DFT results

Compound & Space group & Case & Theory & Result & expt. \\
\hline
SZn & I4/m, no. 87 & - & r2SCAN meta-GGA & lowest optical phonon at the zone centre (negative if imaginary) 57.86 cm⁻¹; mean electronic relative permittivity 4.657; long-wavelength refractive index (mean over directions) 2.158; birefringence (extraordinary less ordinary index) 0.034 & SZn (phase not stated): electronic permittivity 5.13, refractive index 2.35 (at 589 nm, 293 K); SZn (wurtzite, P63mc): size of the birefringence 0.02 \\
Nb & Fddd & +0.75% biaxial strain in the (010) plane & EAM (force field) & lowest optical phonon at the zone centre (negative if imaginary) 106.5 cm⁻¹ & - \\
CuLaPdZn & R3m, no. 160 & (11-20) plane strained biaxially by -3.6%, remaining dimensions unchanged & HSE06 hybrid DFT & lowest optical phonon at the zone centre (negative if imaginary) 88.04 cm⁻¹ & - \\
antifluorite CMg2 & - & - & r2SCAN meta-GGA & lowest optical phonon at the zone centre (negative if imaginary) 381.3 cm⁻¹ & - \\